DFT results

Q: What does HSE give for LaAu2Pb2 intermetallic in I4/mmm?
A: The ΔEf is -0.39 eV per atom.

Q: What does r²SCAN give for In5P2As3 in I-4m2?
A: The ΔEf is -0.38 eV per atom.

Task: estimate the PET-MAD-S 1.6 (machine-learned potential) result for cadmium zinc sulfide (Cd2Zn5S7) in R3m.
Answer: ΔEf -0.94 eV per atom

Q: What does LAK give for MnCuPt8 intermetallic in P4/m (remark: not the ground state; doubtful: it includes the strain energy of another functional's geometry)?
A: The ΔEf is -0.23 eV per atom.

Q: What does RPA@r²SCAN give for Si3Ge3N8 in R-3m?
A: The ΔEf is -0.58 eV per atom.

Q: What does r²SCAN+rVV10 give for MgCd2Te3 in Pm (remark: doubtful: it includes the strain energy of another functional's geometry)?
A: The ΔEf is -0.68 eV per atom.

Task: estimate the HSE result for Ta3RhPt2 intermetallic in P4/mmm (remark: doubtful: it includes the strain energy of another functional's geometry).
Answer: ΔEf -0.72 eV per atom

Task: estimate the WC result for In2GaAlSb2P2 in P1 (remark: doubtful: it includes the strain energy of another functional's geometry).
Answer: ΔEf -0.21 eV per atom

Q: What does GGA-PBEsol give for strontium calcium sulfide (SrCaS2) in R-3m?
A: The ΔEf is -2.19 eV per atom.

Q: What does r²SCAN+rVV10+SOC give for cesium thallium bromide (CsTlBr2) in R-3m?
A: The ΔEf is -1.57 eV per atom.

Task: estimate the GGA-PBEsol result for rubidium strontium thallium chloride (RbSrTlCl6) in P312.
Answer: ΔEf -1.64 eV per atom

Q: What does optB88-vdW give for Ba2In2AgAuSe2Te4 in Amm2 (remark: doubtful: it includes the strain energy of another functional's geometry)?
A: The ΔEf is -0.74 eV per atom.

Q: What does r²SCAN give for ZnSiP2 in P-4m2?
A: The ΔEf is -0.35 eV per atom.
Measurements on ZnSiP2 (I-42d) find a formation enthalpy of -123.9 kJ/mol.

Task: estimate the r²SCAN+rVV10 result for HfZrSe3Te in P3m1.
Answer: ΔEf -1.42 eV per atom

Q: What does GGA-PBEsol give for NbMn4Mg intermetallic in F-43m?
A: The ΔEf is -0.04 eV per atom.

Q: What does r²SCAN+SOC give for Hg4MgS4Te in Imm2 (remark: doubtful: it includes the strain energy of another functional's geometry)?
A: The ΔEf is -0.51 eV per atom.

Q: What does r²SCAN+rVV10 give for MgZrIrAl intermetallic in F-43m?
A: The ΔEf is -0.74 eV per atom.

Task: estimate the rev-vdW-DF2 result for Sn3C in P63mc.
Answer: ΔEf 0.59 eV per atom

Task: estimate the r²SCAN+rVV10 result for MgGeZn2O4 in Pmm2.
Answer: ΔEf -1.74 eV per atom

Q: What does rMS-RPBEl give for InZn2 intermetallic in I4/mmm (remark: doubtful: it includes the strain energy of another functional's geometry)?
A: The ΔEf is 0.11 eV per atom.

Q: What does HSE give for IrPtAl2 in Fm-3m?
A: The ΔEf is -1.03 eV per atom.

Q: What does DFT-LDA give for Au5In intermetallic in P-62m?
A: The ΔEf is -0.10 eV per atom.

Task: estimate the GGA-PBEsol result for magnesium zinc oxide (Mg4ZnO5) in R3m.
Answer: ΔEf -2.39 eV per atom

Q: What does TM give for TaGeSi in F222?
A: The ΔEf is -0.47 eV per atom.